First-principles data

Ba24Sr7SnO32 (R3m) | r2SCAN0 | calculated band gap 3.70 eV
Cu3Ga (Pmmn) | r2SCAN | calculated band gap 0.00 eV
SmErO3 (Pnma) | HSE06 (remark: 4f levels left out) | calculated band gap 6.32 eV
FeCH3PO3·H2O (P21) | HSE06 | calculated band gap 4.11 eV